- Ga₃MgN₃ (P3m1): DFT-HSE06 average volume per atom 11.6 Å³/atom
- Ga₂Hg₃Te₅Br₂ (P1): r2SCAN+rVV10 average volume per atom 33.1 Å³/atom